Simulation summary

compound & system & theory & remark & result \\
\hline
amorphous In-Zn oxide (In:Zn = 2:1) & In atom (bonded to 6 O at 2.12 to 2.47 Å), defect-free, quenched sample 8 & LAK on r2SCAN geometries & such values missed their lab check, which had only other elements; a learned potential made the glass & C_Q(¹¹⁵In) 279 MHz \\
amorphous In-Zn oxide (In:Zn = 5:1) & In atom (bonded to 5 O; 3.84 Å from the defect) at interstitial H (charge -1; as H on metal; nearest metals In at 1.8 Å, In at 1.9 Å, In at 3.0 Å, In at 3.5 Å and Zn at 3.6 Å) & r2SCAN & such values missed their lab check, which had only other elements; a learned potential made the glass; usually not the lowest form at this charge; the sign means little, as η is near 1 & C_Q(¹¹⁵In) 202 MHz; η_Q 0.96 \\
amorphous oxide of In and Ga in the atomic ratio 2:1 & In atom (bonded to 5 O; 3.60 Å from the defect) at interstitial H (charge -1; as a hydroxyl; nearest metals In at 2.6 Å, In at 2.8 Å, In at 2.8 Å, In at 2.8 Å and Ga at 2.8 Å) & r2SCAN & such values missed their lab check, which had only other elements; a learned potential made the glass; metals trap two of the electrons, and in HSE06 such forms are almost never as stable as charge +1; includes a lasting rearrangement of the glass & C_Q(¹¹⁵In) -109 MHz; η_Q 0.17 \\
amorphous 3:2:1 indium-gallium-zinc oxide & In atom (bonded to 5 O; 3.75 Å from the defect) at interstitial H (charge -1; as a hydroxyl; nearest metals Ga at 2.5 Å, In at 2.7 Å, In at 2.9 Å, In at 2.9 Å and In at 3.0 Å) & r2SCAN & such values missed their lab check, which had only other elements; a learned potential made the glass; it may ionize in a larger cell; metals trap two of the electrons, and in HSE06 such forms are almost never as stable as charge +1; includes a lasting rearrangement of the glass & C_Q(¹¹⁵In) -249 MHz; η_Q 0.64 \\
amorphous oxide of In and Ga in the atomic ratio 3:1 & In atom (bonded to 6 O; 3.94 Å from the defect) at an O vacancy holding one H (charge +1; as H on metal; the missing O was bonded to 2 In and 2 Ga; nearest metals Ga at 1.9 Å, In at 2.3 Å, Ga at 2.4 Å, In at 2.5 Å and Ga at 3.4 Å) & r2SCAN & such values missed their lab check, which had only other elements; a learned potential made the glass; the structure isn't a minimum in HSE06; includes a lasting rearrangement of the glass & C_Q(¹¹⁵In) -251 MHz; η_Q 0.56 \\
amorphous 3:1:1 indium-gallium-zinc oxide & In atom (bonded to 4 O and 1 H; to 5 O without the defect; 1.99 Å from the defect) at an O vacancy holding one H (charge +1; as H on metal; the missing O was bonded to 2 In and 1 Ga; nearest metals Ga at 1.8 Å, In at 2.1 Å, In at 2.6 Å, In at 3.2 Å and In at 3.7 Å) & r2SCAN & such values missed their lab check, which had only other elements; a learned potential made the glass & C_Q(¹¹⁵In) -293 MHz; η_Q 0.16 \\
amorphous 2:1:3 indium-gallium-zinc oxide & In atom (bonded to 6 O; 2.65 Å from the defect) at interstitial H (charge +1; as a hydroxyl; nearest metals In at 2.5 Å, In at 2.7 Å, In at 2.8 Å, Zn at 2.9 Å and Zn at 3.1 Å) & LAK on r2SCAN geometries & such values missed their lab check, which had only other elements; a learned potential made the glass & C_Q(¹¹⁵In) 339 MHz \\
amorphous oxide of In and Zn in the atomic ratio 1:1 & In atom (bonded to 6 O; 3.91 Å from the defect) at interstitial H (charge +1; as a hydroxyl; nearest metals Zn at 2.2 Å, In at 2.6 Å, In at 2.7 Å, In at 2.7 Å and In at 2.9 Å) & HSE06 on r2SCAN geometries & such values missed their lab check, which had only other elements; a learned potential made the glass & C_Q(¹¹⁵In) 290 MHz \\